Compound  Space group  Theory  E_form [eV per atom]
AgCaMg  I4mm  PET-OMat-S (machine-learned potential)  -0.2